Simulation summary

compound  space group  case  method  result  measured
Ag₂HgSnS₃Se  Cm  +2% uniaxial strain along [010], other dimensions held  r2SCAN+SOC  theoretical band-gap energy 0.2 eV  -
WPtHg  P4/nmm  -  GGA-PBEsol  mean atomic volume 17 Å³ per atom  -
Sb4Te4SeS3  P1  -  PET-OMAD-S+D3(BJ) (machine-learned potential)  mean atomic volume 26 Å³ per atom  -
TaW4Ru  P-3m1  -  rMS-RPBEl  near-Fermi-level density of states (DOS, window half-width ≈ 0.2 eV) 0.732 states/eV per atom  -
HfPd6Zn  P4/mmm  +1.5% biaxial strain in the (001) plane, other dimensions held  SevenNet-0 (machine-learned potential)  strain energy 7.543 meV atom⁻¹; average in-plane stress (tensile positive) 4.927 GPa  -
Ba3PbTa2O9  P-3m1  -  MACE-MPA-0 (machine-learned potential)  mean atomic volume 16 Å³ per atom  -
AgZn₂AlS₄  I-42m  -  GGA-PBEsol  orientationally averaged electronic relative permittivity εr,∞ 6.189; orientationally averaged refractive index in the long-wavelength limit 2.488; optical birefringence (extraordinary minus ordinary) -0.022  -
tin monoxide (SnO)  Pca2₁  at 6 GPa  HISS  theoretical minimum direct band gap 2.398 eV  SnO (P4/nmm) at ambient pressure: smallest direct gap = 2.27 eV
Al₂TeS₂  Cc  -  GGA-PBEsol  hole effective mass mh* harmonically averaged over directions 0.690 mₑ; GH 21.93 GPa; polycrystalline Young's modulus (Hill) 54.98 GPa; highest Γ-point phonon frequency of the simulation cell 405.0 cm⁻¹; energy relative to the composition-weighted average of Al₂Te₃ and Al₂S₃ in their Cc forms 38.26 meV atom⁻¹; Poisson's ratio (Hill) 0.254  -
InAsO₃  R3m  -  HSE06+BSE  lowest direct exciton binding energy 0.480 eV; n_BSE(589 nm) 2.037  -
palmierite-type Ba₃Nb₂O₈  -  -  G0W0+BSE  lowest direct exciton binding energy 1.133 eV; EX (lowest bright state) 5.554 eV; n_BSE(589 nm) 1.956  -
Cu2AuSn2  P3m1  at 3 GPa  HSE  theoretical band-gap energy 0.0 eV  -
ordered CuS₀.₈Te₀.₂  R3m  -  r²SCAN  near-Fermi-level density of states (DOS, window half-width ≈ 0.2 eV) 0.776 states/eV per atom  -
Na₂CdSbH  P4/mmm  -  rev-vdW-DF2  near-Fermi-level density of states (DOS, window half-width ≈ 0.2 eV) 0.170 states/eV per atom  -
TiHfB2  Amm2  -  SevenNet-l3i5 (machine-learned potential)  GH 114.7 GPa; polycrystalline Young's modulus (Hill) 288.1 GPa; Poisson's ratio (Hill) 0.257; polycrystalline longitudinal sound velocity 6.348 km/s; vt (polycrystal) 3.633 km/s; θD from the mean sound velocity 527.1 K  -
KLi₂Bi  Pmmn  -  GGA-PBEsol  K0 16 GPa  -
Al₃In₃P₄As₂  P3m1  -  HSEsol  theoretical band-gap energy 1.5 eV  -
lucabindiite (KAs₄O₆Cl)  -  -  HSE  theoretical minimum direct band gap 4.772 eV  -
TiCrRu₅Ir  Amm2  -  revTPSS  near-Fermi-level density of states (DOS, window half-width ≈ 0.4 eV) 1.042 states/eV per atom  -
CsInZrF₆  C2  -  BEEF-vdW  mean atomic volume 25 Å³ per atom  -
TaAuAg  P4/nmm  -  r²SCAN  near-Fermi-level density of states (DOS, window half-width ≈ 0.2 eV) 0.385 states/eV per atom; direction-averaged Drude plasma frequency 5.596 eV; free-carrier plasma energy in the ab plane 6.316 eV; c-axis Drude plasma frequency 3.763 eV; orientation-averaged ρλ product 13.03 10⁻¹⁶ Ω m²; in-plane ρλ product 10.20 10⁻¹⁶ Ω m²  -
Ir₃Ga  Cmmm  -  mBEEF  mean atomic volume 14 Å³ per atom  -
CaIn₂PbCl₆  R3  -  GGA-PBEsol  theoretical minimum direct band gap 3.281 eV  -
LiZrIrGe  F-43m  -  PET-OMat-S (machine-learned potential)  K0 147 GPa  -
CuSiAsS  R3m  -  B3PW91  theoretical minimum direct band gap 1.626 eV  -
Ti₂NiAg  P4/mmm  -  GGA-PBEsol  ΔHf -0.2 eV atom⁻¹  -
WNbSi  Pmmn  -  GGA-PBEsol  polycrystalline longitudinal sound velocity 5.812 km/s; vt (polycrystal) 3.046 km/s; θD from the mean sound velocity 406.7 K  -
H2Cl3  Fdd2  -  rVV10  mass density 1.924 g cm⁻³; b 22.95 Å; c 13.86 Å  -
Sb₄Se₄BrCl₃  P3m1  -  PET-OMat-S+D3(BJ) (machine-learned potential)  C44 8.13 GPa; highest Γ-point phonon frequency of the simulation cell 221.3 cm⁻¹; energy relative to the composition-weighted average of SbSeCl and SbSeBr in their P3m1 forms 0.728 meV atom⁻¹; Poisson's ratio (Hill) 0.273  -
Y₃CoAl₃Sn₂  P-62m  -  HSE  theoretical band-gap energy 0.0 eV  -
MgCdZn2S4  P-42m  -2% biaxial strain in the (001) plane  GGA-PBEsol  mean atomic volume 21 Å³ per atom  -
ZrTiPtS₆  P3m1  -  HSE06+D3(BJ)  mean atomic volume 19 Å³ per atom  -